crystal & system & method & remark & result \\
\hline
Si(110):H (1 H per top Si) & etch step (*Si)(*SiH)SiF2 + HCl(g) → (*Si)SiClF2 + *SiH2 (HCl breaking the Si-Si chain bond; once the site has reacted with 1 HF), periodic slab with a lateral area of 1.25 nm² & transition-state theory on HSE06-D3(BJ)//r2SCAN+rVV10 with a ωB97M-V cluster correction & r2SCAN+rVV10 missed its lab check on barriers & log10 of the rate of crossing the barrier in s⁻¹ (from the gas at 1 Torr, per free site, 25 °C) -20.7; log10 of the rate of crossing the barrier in s⁻¹ (from the gas at 1 Torr, per free site, 250 °C) -10.6; log10 of the rate of crossing the barrier in s⁻¹ (from the gas at 1 Torr, per free site, 600 °C) -5.1; log10 of the rate constant of crossing the barrier in s⁻¹ (from the adsorbed state, 25 °C) -14.3; log10 of the rate constant of crossing the barrier in s⁻¹ (from the adsorbed state, 250 °C) -3.1 \\
(101) surface of α-cristobalite SiO$_{2}$ with a single-silanol density of 4.9 nm⁻² & etch step (*O)2GeF2 + HCl(g) → (*O)GeClF2 + *OH (HCl breaking the Ge-O back bond; once the site has reacted with 1 HF; Ge in place of the reacting Si atom), periodic slab with a lateral area of 1.63 nm² & transition-state theory on HSE06-D3(BJ)//r2SCAN+rVV10 & r2SCAN+rVV10 missed its lab check on barriers & log10 of the rate of crossing the barrier in s⁻¹ (from the gas at 1 Torr, per free site, 25 °C) -9.2; log10 of the rate of crossing the barrier in s⁻¹ (from the gas at 1 Torr, per free site, 250 °C) -4.3; log10 of the rate of crossing the barrier in s⁻¹ (from the gas at 1 Torr, per free site, 600 °C) -1.5; log10 of the rate constant of crossing the barrier in s⁻¹ (from the adsorbed state, 25 °C) -5.5; log10 of the rate constant of crossing the barrier in s⁻¹ (from the adsorbed state, 250 °C) 2.1; log10 of the rate constant of crossing the barrier in s⁻¹ (from the adsorbed state, 600 °C) 6.1 \\